Crystal & Symmetry & Case & Method & Remark & Net p spin on the atom (in its PAW sphere) [electrons] \\
\hline
sinoite (disilicon dinitride oxide) & - & v_Si defect, charge -3, spin 1/2, about C1 symmetry, nucleus: O with 2 Si at 1.61 to 1.67 Å, 2.73 Å from the atom with the most spin & HSE06 & - & 0.007 \\
aluminum nitride (AlN) & - & Alᵢ defect, charge 0, spin 1/2, about Cs symmetry, nucleus: N with 5 Al at 1.94 to 2.12 Å, 3.82 Å from the atom with the most spin, mean of 2 alike & HSE06 & - & 0.010 \\
beta-silicon nitride & P6₃/m, hexagonal & Al_Si-v_N associate, charge -1, spin 1/2, on the N site with 3 Si at a mean 1.73 Å, about Cs symmetry, nucleus: N with 2 Si at 1.70 Å and 1 Al at 1.89 Å, 2.98 Å from the atom with the most spin & HSE06 & - & 0.015 \\
α-quartz silicon dioxide & - & Al_Si-Al_Si associate, charge -1, spin 1/2, about C1 symmetry, nucleus: O with 2 Al at 1.81 to 1.82 Å, with the most spin & HSE06 & - & 0.696 \\
zinc(II) oxide (ZnO) & - & C_O defect, charge -1, spin 1/2, about C1 symmetry, nucleus: O with 4 Zn at 1.95 to 2.03 Å, 3.22 Å from the atom with the most spin & HSE06 & - & 0.021 \\
ferroelectric orthorhombic hafnia & - & v_O defect, charge -1, spin 1/2, on the O site with 4 Hf at a mean 2.18 Å, about C1 symmetry, nucleus: O with 3 Hf at 2.04 to 2.13 Å, 4.41 Å from the atom with the most spin & HSE06 & the electron may be partly the host's own & 0.007 \\
α-Al2O3 & R-3c & vacancy of Al, charge +2, spin 3/2, about C1 symmetry, nucleus: O with 4 Al at 1.86 to 1.98 Å, 2.3 Å from the atom with the most spin & HSE06 & a lower, rearranged state exists; the state is in doubt & 0.109 \\
IGZO (InGaZnO₄) & P2/m, monoclinic & Al_Zn-v_Zn associate, Ga and Zn ordered in rows, charge 0, spin 1/2, about C1 symmetry, nucleus: O with 3 In at 2.10 Å, 3.1 Å from the atom with the most spin & HSE06 & this charge is never the stable one & 0.028 \\
monoclinic ZrO2 & P21/c & vacancy of O next to a vacancy of Zr, charge -3, spin 1/2, on the O site with 3 Zr at a mean 2.09 Å, about C1 symmetry, nucleus: O with 4 Zr at 2.13 to 2.31 Å, 5.55 Å from the atom with the most spin & HSE06 & - & 0.003 \\
HfZrO4 & Pc & La on Hf's site, polar orthorhombic phase, Hf and Zr in alternate (001) planes, charge +2, spin 3/2, about C1 symmetry, nucleus: O with 2 Hf at 2.14 to 2.19 Å, 1 O at 2.29 Å and 1 Zr at 2.31 Å, with the most spin & HSE06 & a lower, rearranged state exists; the defect's images may have set the spin's place & 0.524 \\
c-indium(III) oxide & - & Oᵢ defect, charge -1, spin 1/2, about C1 symmetry, nucleus: O with 4 In at 2.10 to 2.42 Å and 1 O at 2.23 Å, 2.23 Å from the atom with the most spin & HSE06 & this charge is never the stable one & 0.228 \\